{"compound": "MoO2Br2* → MoO2Br* + Br* on tetragonal MoSi2(112), Si-terminated, 6.5 CH3 nm⁻² precoverage", "system": "in-plane cell area 1.24 nm²", "method": "rev-vdW-DF2", "remark": "this method missed its lab check on clean surfaces' barriers; the layer has a lower arrangement that the search missed; the saddle has no imaginary mode on a rigid slab; the surface itself rearranges; the layer rearranges into a higher form than its reference, and a lower one may exist; may include a further rebuilding of the surface", "energy of the transition state relative to the gas-phase reactant [eV]": -1.07, "energy of the transition state less that on the clean surface, both relative to the gas [eV]": 1.87}
{"compound": "non-crystalline In-Zn oxide of metal composition In:Zn = 1:2", "system": "metal atom (of those within 4 Å) whose 1s level changes most at an O vacancy (charge +2)", "method": "LAK ΔSCF on r2SCAN geometries", "remark": "not checked against measurements; a learned potential made the glass; without the cell's charged background, about 0.2 eV higher per unit of positive charge; some sites aren't minima in HSE06; some sites include a lasting rearrangement of the glass", "core-level In 3d binding-energy shift (relative to its element's mean in the defect-free film, mean over 9 sites where that is In) [eV]": 0.30, "core-level In 3d binding-energy shift (relative to its element's mean in the defect-free film, lowest of 9 sites where that is In) [eV]": -0.07, "core-level In 3d binding-energy shift (relative to its element's mean in the defect-free film, highest of 9 sites where that is In) [eV]": 0.54}
{"compound": "cubic rhodium aluminide (RhAl)", "space_group": "No. 221", "system": "vacancy-mediated migration of Si, from substitutional Si on the Rh sublattice plus an Rh vacancy, the most stable pair having Si on an Al site", "method": "optB86b-vdW on r2SCAN geometries", "remark": "the same calculation in r2SCAN missed its lab check; an upper bound", "activation energy of diffusion at a fixed vacancy concentration [eV]": 2.72}
{"compound": "aqueous-phase Si–H scission of SiH(OH)2-H by the OH⁻ ion", "system": "1 M etchant, 3 more waters treated explicitly, associative channel", "method": "PBE0-D3(BJ)/SMD//B3LYP-D4", "remark": "this method missed its lab check", "Gibbs energy barrier at 25 °C (largest rise from the reactants or any minimum reached first) [kJ/mol]": 50.7, "log10 of the Eyring rate per bond in s⁻¹ (25 °C, 1 mol/L of etchant)": 3.9}
{"compound": "Co_i in amorphous GeSe", "system": "charge: +1, configurational average over supercells", "method": "r²SCAN", "remark": "a learned potential made the glass; charge or spin leaves the guest in some cells", "Bader charge of Co (at the start of migration) [e]": 0.18, "net spin moment (at the start of migration) [μB]": 1, "distance from Co to its nearest atom (at the start of migration) [Å]": 2.29, "strain energy of the glass (at the start of migration) [eV]": 1.45}
{"compound": "GaN(10-10) surface without adsorbates", "system": "neutral Sb atom on N's site, A = 1.32 nm² per surface cell", "method": "r2SCAN+rVV10", "remark": "includes a rearrangement of the surface", "Bader charge of the Sb atom (in the second atomic layer) [e]": -0.05, "Bader charge of the Sb atom (in the third atomic layer) [e]": -0.74}
{"compound": "tetragonal tantalum arsenide (TaAs)", "space_group": "No. 109", "system": "free-standing (001) slab, 0.59 nm thick,, non-symmetric slab, 4 layers of atoms, tantalum-terminated upper face decorated with ordered nitrogen adatoms (8.4 nm⁻²), at 300 K, current parallel to the less resistive <100> axis in the film plane", "method": "r²SCAN", "remark": "not checked against measurements", "ballistic conductance per width [G₀/nm]": 6.25, "ballistic conductance per cross-sectional area [×10¹⁵ S/m²]": 0.827, "ratio to the bulk's ballistic conductance per area": 20.3, "ratio to the bulk's conductivity (at the same constant relaxation time)": 13.6}
{"compound": "CH3CHCH2* on Si/Ti-terminated Ti5Si3(0001)", "method": "optB88-vdW//rev-vdW-DF2", "remark": "the same calculation in rev-vdW-DF2 missed its lab check on binding energies; the program warned about an electronic state", "harmonic free energy of adsorption at 10 Pa (200 °C) [eV]": -0.53, "harmonic free energy of adsorption at 10 Pa (300 °C) [eV]": -0.26, "harmonic free energy of adsorption at 10 Pa (400 °C) [eV]": 0.01}